Simulation summary

Calculations on K1 O2 Sb1 [C2/c, No. 15] (light: 405, lifetime: 1, gap: HSE06, bands: semilocal) with a photovoltaic cell's simulation (drift-diffusion, with HSE06's gap and AMSET on r²SCAN's bands) yield a cell efficiency under the laser at 405 nm of 23.2 %, an open-circuit voltage under the laser at 405 nm of 2.20 V, a short-circuit current per watt under the laser at 405 nm of 205 mA/W and a fill factor under the laser at 405 nm of 51 %. Calculations on Hg1 Nb1 Se3 [P21, No. 4] with r²SCAN+rVV10 (remark: the magnetic order is undecided) yield a net magnetic moment of 0.2 μB per atom. With r2SCAN meta-GGA, we obtain for Ba1 N4 Ti3 [P4/nmm, No. 129] a shear modulus of 68 GPa and a Young's modulus of 177 GPa. Calculations on the (010) surface plane of calciborite (calcium metaborate) with r2SCAN meta-GGA yield an ionization potential of 6.7 eV. Calculations on Cl1 Cu1 O7 Pb2 Si2 [P4bm, No. 100] with HSE06 hybrid DFT yield a theoretical least direct gap of 1.43 eV, a density of 5.96 g/cm³ and an energy above competing phases of 124 meV/atom. With r2SCAN meta-GGA, we obtain for Co1 Fe2 Pt1 [P4/mmm, No. 123] a formation energy of -0.2 eV per atom. Calculations on an As4 Bi1 Cd4 Tl1(001) slab [P2/m, No. 10] with r2SCAN meta-GGA yield a work function of 3.7 eV. With HSE06 hybrid DFT, we obtain for Al5 Ca2 F19 [P21/m, No. 11] a theoretical least direct gap of 9.30 eV. With r²SCAN+rVV10, we obtain for ZnSeF6 [Pnma] a density of 3.96 g/cm³ and a cohesive energy of 3.28 eV/atom. Calculations on As2 In1 K3 [Ibam, No. 72] (start: HSE06) with GW (G0W0@HSE06) yield a theoretical band gap of 1.7 eV. With r²SCAN+rVV10, we obtain for Li2BeGeO4 [C2221] a bulk modulus of 109 GPa. With r²SCAN+rVV10, we obtain for In4As3P [P-43m] a formation energy of -0.4 eV per atom. With r²SCAN+rVV10, we obtain for Bi1 Ge1 O6 Ru1 [P312, No. 149] a net magnetic moment of 0.0 μB per atom. Calculations on Ni3 O5 Sn1 [Pm, No. 6] with r²SCAN+U+rVV10 yield a net magnetic moment of 0.0 μB per atom. With r2SCAN meta-GGA, we obtain for Cu1 Ga1 S4 Zn2 [I-4, No. 82] a formation energy of -0.8 eV per atom. With r²SCAN+D4, we obtain for Bi4 Li2 Se7 [R-3m, No. 166] a volume of 27 Å³ per atom. With r2SCAN meta-GGA, we obtain for Ba3NF3 [P21/m] a volume of 23 Å³ per atom. Calculations on YBiCoO6 [Pbcn] with r²SCAN+U+rVV10 yield a formation energy of -1.8 eV per atom. Calculations on indium monotelluride-I with r²SCAN+rVV10 yield a density of 6.28 g/cm³, an energy above competing phases of 67 meV/atom, a cohesive energy of 2.95 eV/atom and a states at Fermi level of 0.02 per eV per atom. Experiment gives it a density of 6.29 g/cm³ (298 K). With r2SCAN meta-GGA, we obtain for the (100) surface of half-Heusler MgCuSb [F-43m] a surface energy of 0.9 J/m². With r2SCAN meta-GGA, we obtain for Re2TcO7 [I-4m2] a density of 7.63 g/cm³, an energy above competing phases of 169 meV/atom, a cohesive energy of 5.66 eV/atom and a states at Fermi level of 0.28 per eV per atom. With r²SCANh, we obtain for O8 W3 Zn2 [R3m, No. 160] a net magnetic moment of 0.0 μB per atom. Calculations on sodium tetratungstate (Na2W4O13) [P-1, No. 2] with r2SCAN meta-GGA yield a theoretical band gap of 3.4 eV. With r2SCAN meta-GGA, we obtain for wurtzite magnesium selenide [P63mc, No. 186] a relative energy of the rock-salt form of 11 meV per atom. Calculations on Au3 P5 W2 [Pmn21, No. 31] with r²SCAN+rVV10 yield a volume of 16 Å³ per atom. With r²SCAN+rVV10, we obtain for Bi1 Cd1 K1 Na2 O1 [Cmcm, No. 63] a bulk modulus of 27 GPa. With r2SCAN meta-GGA, we obtain for a Cu1 S2 Y1(011) slab [Pnma, No. 62] (remark: perhaps lowered by a distortion) a surface energy of 0.6 J/m². With HSE06 hybrid DFT, we obtain for Ag2TaSbO6 [Imm2] a theoretical least direct gap of 2.42 eV. With r²SCAN+rVV10, we obtain for In2 Te5 V2 [P-3m1, No. 164] a theoretical band gap of 0.0 eV. Calculations on Fe1 O5 Si1 V1 [P4122, No. 91] with r²SCAN+U (remark: the magnetic order is undecided) yield a largest atomic moment of 3.99 μB, a magnetisation of 0.00 T and a lead of parallel spins over the best other order of -133.7 meV per magnetic atom. Calculations on Ba3 Bi1 O6 [P21/c, No. 14] with r2SCAN meta-GGA yield a density of 6.47 g/cm³, an energy above competing phases of 70 meV/atom, a cohesive energy of 4.68 eV/atom and a states at Fermi level of 0.39 per eV per atom. With r²SCAN+rVV10, we obtain for Bi2 Cr1 S4 [Pnma, No. 62] (remark: the magnetic order is undecided) a largest atomic moment of 2.80 μB, a magnetisation of 0.22 T, a size of the spin polarisation at Fermi level of 38 % and a lead of parallel spins over the best other order of 1 meV per magnetic atom.